Simulation summary

SiH2(a) → SiH(a) + H(a) on the Ru(10-15) facet by harmonic transition-state theory on rev-vdW-DF2 (remark: this method missed its lab check on barriers) → log10 of the forward rate constant in s⁻¹ (200 °C) 12.3, log10 of the forward rate constant in s⁻¹ (300 °C) 12.5, log10 of the forward rate constant in s⁻¹ (400 °C) 12.6, log10 of the backward rate constant in s⁻¹ (300 °C, per site at unit coverages) 4.4
a-In-Zn-O (cation ratio In:Zn = 1:3), O atom (bonded to 2 In and 2 Zn; 3.86 Å from the defect) at an O vacancy holding two H (charge +2; as one H on metal and a hydroxyl; the missing O was bonded to 1 In and 3 Zn; nearest metals Zn at 2.0 Å, Zn at 2.3 Å, Zn at 2.4 Å, In at 2.4 Å and Zn at 3.2 Å) by HSE06 on r²SCAN geometries (remark: such values missed their lab check; a learned potential made the glass) → quadrupole coupling C_Q of ¹⁷O 1.03 MHz
product complex of the gas-phase protolysis NiCp2 + HI → NiCpI + CpH, in the S = 1 spin state by PW6B95-D3(BJ)//ωB97X-D3(BJ) (remark: not checked against measurements) → enthalpy at 298 K relative to the separated reactants -38.8 kJ/mol
L12 Al3Sc, aluminum vacancy by r2SCAN (remark: not checked against measurements) → relaxation volume -0.7 Å³, slope of the formation energy with tensile biaxial strain in the (001) plane (minimum over orientations) -2 meV/%, slope of the formation energy with tensile biaxial strain in the (001) plane (maximum over orientations) 24 meV/%, slope of the formation energy with tensile strain under uniaxial stress along [100] (minimum over orientations) -12 meV/%, slope of the formation energy with tensile strain under uniaxial stress along [100] (maximum over orientations) 10 meV/%
oxygen vacancy in amorphous Ga–Zn–O (Ga:Zn = 1:1) by DD-PBE0 (remark: a learned potential made the glass; not checked against measurements) → standard deviation over samples of the transition level (+2/0, between each charge's most stable site) 0.18 eV
Mo [Im-3m, no. 229], Ta_Mo at the (112) CTB by r2SCAN → Bader charge of Ta (on the site nearest the fault plane) 0.61 e, distance from Ta to its nearest atom (on the site nearest the fault plane) 2.757 Å, Bader charge of Ta (far from the fault) 0.61 e, distance from Ta to its nearest atom (far from the fault) 2.751 Å, relaxation volume (far from the fault) 2.0 Å³
amorphous Al2O3 capacitor with Mo(110) electrodes and 6.2 excess O atoms per nm², O atom (bonded to 2 Al at 1.73 to 1.84 Å and 1 Mg at 1.93 Å; bonded to the added Mg; 3.8 Å into the amorphous Al2O3 from the electrode's outer plane) at Mg on Al's site (2.5 Å into the amorphous Al2O3 from the electrode's outer plane) in a stack by r2SCAN (remark: one small model of the interface; the stack has a lower, rebuilt form) → Bader charge of O (ground state) -1.70 e, gain of electrons on the atom with a core hole (in the bands within about 1 eV of the Fermi level) 0.00
pristine RuAl (110) facet, surface Ru atom (bonded to 6 Al and 4 Ru, and to Al of the adsorbate; level with the adsorbate-free surface's top heavy atom) beside reacted AlMe2(OiPr) (split into C4H10AlO (on Al and Ru) and CH3 (on Ru)), at a coverage of 1.00/nm² by r²SCAN ΔSCF on r²SCAN+rVV10 geometries (remark: its lab check passed, but had no case like this; its calibration, in a metal, may not carry over; other products may be lower) → core-level Ru 3d5/2 binding energy (from the Fermi level, calibrated to one measured line) 278.54 eV